DFT results

Calculations on AgRhF5 (space group C2/c) with r²SCAN yield a compression modulus of 34 GPa.
With r2SCAN+rVV10, we obtain for Au3InBi2 (space group Cmcm) a compression modulus of 89 GPa.
Calculations on Sc16O15 (space group R-3m) with r²SCAN yield a compression modulus of 181 GPa.
With r²SCAN, we obtain for CaRhIn5 (space group P4/mmm) a compression modulus of 64 GPa.
With r²SCAN, we obtain for Sc3RhGa3 (space group C2/m) a compression modulus of 95 GPa.
Calculations on (C2H10N2)(C4H2O4) (space group P-1) with r2SCAN+rVV10 yield a compression modulus of 28 GPa.
Calculations on LiCa2AuN2 (space group P42/mnm) with r²SCAN yield a compression modulus of 81 GPa.
With r2SCAN+rVV10, we obtain for InCrTe4 (space group C2/m) a compression modulus of 47 GPa.
Calculations on CrPd2Pt8 (space group C2/m) with r²SCAN yield a compression modulus of 240 GPa.
With r2SCAN+U, we obtain for Sr3VSi2O8 (space group P-3m1) a compression modulus of 110 GPa.
Calculations on PrSbO4 (space group P2_1/c) with r²SCAN yield a compression modulus of 88 GPa.
With r2SCAN+rVV10, we obtain for YIn2Bi (space group P4/mmm) a compression modulus of 59 GPa.
Calculations on Mg8ZnN6 (space group P6_3/mcm) with r²SCAN yield a compression modulus of 121 GPa.
Calculations on Ba3B6O11F2 (space group P2_1) with r²SCAN yield a compression modulus of 93 GPa.
Calculations on MgHgCd2S4 (space group I-42m) with r2SCAN+rVV10 yield a compression modulus of 62 GPa.
With r²SCAN, we obtain for La2Pd4Al3Sn (space group P-4m2) a compression modulus of 104 GPa.